First-principles data

Q: What does r²SCAN give for EuNi3N3 [C2/c]?
A: The volume per atom is 11.6 A^3/atom.